Task: estimate the r2SCAN result for silicon-site sodium (Na$_{\mathrm{Si}}$) in α-quartz SiO$_2$ (P3$_2$21, No. 154) (substituted fraction x = 1/9).
Answer: M$_{tot}$ per cell 1 μB and maximum local spin moment 0.404 μB

Task: estimate the PBEsol result for the (110) surface of RhCu4Al5 (P4/m) (18.6 Å film).
Answer: work function 4.28 eV

Task: estimate the HISS result for Cs$_2$I$_3$BrF$_2$ (I4mm, No. 107).
Answer: electron band mass 0.44 m_e

Task: estimate the GAM result for ordered ZnLuAl$_{0.5}$Ga$_{0.5}$SeTe$_3$ (P1, No. 1).
Answer: hole effective mass (harmonic mean over directions) 0.974 m_e and ΔH$_{mix}$ relative to ZnLuAlSeTe$_3$ (P1) and ZnLuGaSeTe$_3$ (P1) 0.017 meV per atom

Task: estimate the SCAN result for ordered Cs$_2$MgSn$_{0.5}$Si$_{0.5}$ (Amm2, No. 38) (remark: doubtful: it includes the strain energy of another functional's geometry).
Answer: E$_{form}$ -0.12 eV per atom

Q: What does r2SCAN give for PbSnSSe(010) surface (Cm, No. 8) (film 10.6 angstroms in thickness)?
A: The CBM depth below vacuum is 3.95 eV.

Q: What does HSE06 give for a (110)-oriented slab of B$_4$CO$_4$ (thickness t ≈ 12 Å (ordered-cell indices))?
A: The IP is 7.98 eV.

Q: What does r2SCAN give for nitrogen-site phosphorus (P$_{\mathrm{N}}$) (next to 1 Li, 1 Nb and 4 Sc) in LiSc$_2$NbN$_4$ (Fmm2, No. 42) (substituted fraction x = 1/16)?
A: The substitution energy E$_{sub}$ is 3.71 eV.

Q: What does LDA give for a neutral vacant bismuth site (Va$_{\mathrm{Bi}}$) (site 2 of 3) in Bi$_3$SbSTe$_5$ (Cm, No. 8) (relative to the pure elements, supercell of 30 atoms)?
A: The E$_f$ is 2.39 eV.

Q: What does r2SCAN give for Sb substituting for Sn in ZrNbSn (I4/mmm) (1 in 10)?
A: The density of electronic states g(E) within roughly 0.4 eV on either side of the Fermi level is 0.515 states/eV per atom.

Q: What does HSE06 give for nickel-site palladium (Pd$_{\mathrm{Ni}}$) in Ni$_3$In (Pm-3m, No. 221) (substituted fraction x = 1/24) (remark: doubtful: the cells may be in different spin or electronic states, so their differences needn't come from the stated change)?
A: The substitution energy E$_{sub}$ is -0.70 eV.

Task: estimate the LDA result for a neutral interstitial oxygen atom (O$_{\mathrm{i}}$) in V$_3$P (Pm-3n, No. 223) (cell size N$_{atoms}$ = 32) (remark: doubtful: the average over energy may be far from the value at the Fermi level itself, and can even change the other way).
Answer: density of electronic states g(E) within roughly 0.4 eV on either side of the Fermi level 0.651 states/eV per atom